Task: estimate the the study of adsorption in HSE06 (starting from r2SCAN's structures) result for a (01-12)-oriented TaHf4Sc3N8 surface [R-3m, rhombohedral].
Answer: HSE06-calculated nitrogen adsorption energy ΔE_N -0.20 eV

Q: What does the study of adsorption in HSE06 (starting from r2SCAN+rVV10's structures) give for the (0001) surface of PrOs2 [P63/mmc]?
A: The HSE06-calculated nitrogen adsorption energy ΔE_N is -1.21 eV.

Q: What does the study of adsorption in HSE06 (starting from r2SCAN's structures) give for a (001)-oriented Zn5CuNi14N4 surface [P4/m, tetragonal]?
A: The HSE06-calculated nitrogen adsorption energy ΔE_N is -1.13 eV, the HSE06-calculated oxygen adsorption energy ΔE_O is -0.55 eV and the nitrogen adsorption energy minus oxygen adsorption energy with the HSE06 hybrid functional is -0.58 eV.